La2FeCoO6 (R-3)
functional: HSE12
maximum spin magnetic moment on a single atom: 4.158 μ_B

VSnS4 (P21/c), (001) surface, 9.3 Å film
functional: r2SCAN
maximum spin magnetic moment on a single atom: 2.343 μ_B